Simulation summary

Co2I3Cl (space group P42nm) by r2SCAN+rVV10 -> net magnetic moment 0.00 μB per atom
NaBiF4 (sodium bismuth fluoride) (space group Pmn21) by DFT-HSE06 -> theoretical least direct gap 6.22 eV, density 6.09 g/cm³, energy above competing phases 24 meV/atom
InSBr (indium sulfide bromide) (space group P3m1) by r2SCAN+rVV10 -> volume 26.1 Å³ per atom
MgBaTe2 (space group I4/mcm) by r2SCAN+rVV10 -> net magnetic moment 0.00 μB per atom